Calculations on Ge in place of one N atom 2.4 Å below the N-terminated ε-TaN(10-11) surface with rev-vdW-DF2 yield a z(Ge) − z(top atoms of clean surface) of -2.22 Å, a displacement Δr of Ge from its nominal lattice site of 0.21 Å, a nearest Ge–Ta separation of 2.33 Å, a nearest Ge–N separation of 2.62 Å, a q_Bader(Ge) of -0.71 e and a maximum displacement of the host atoms of 0.44 Å. Calculations on a substitutional Ge impurity at a lattice site 4.7 Å beneath the (111) surface of Al with rev-vdW-DF2 yield a z(Ge) − z(top atoms of clean surface) of -4.62 Å, a displacement Δr of Ge from its nominal lattice site of 0.08 Å, a nearest Ge–Al separation of 2.80 Å, a q_Bader(Ge) of -1.07 e and a maximum displacement of the host atoms of 0.04 Å.